Calculated properties

Crystal & Case & Theory & Remark & ε$_r$^S (static, mean) & out-of-plane static dielectric constant at fixed strain & ⟨ε$_∞$⟩ & Static k value along the long a-axis at fixed strain & ε$_{22}$^S (static) & ε$_{cc}$(0) at fixed strain, c being the polar axis \\
\hline
Ba-substituted polar orthorhombic ZrO$_2$ with Ba on 3.12% of cation sites and 1.56% of the O sites vacant to compensate it & (111) film at +1% biaxial strain, one quasi-random Zr31BaO63 cell & DFT-PBEsol & not checked against measurements & 27.8 & 27.1 & 5.47 & 23.9 & 29.7 & 29.7 \\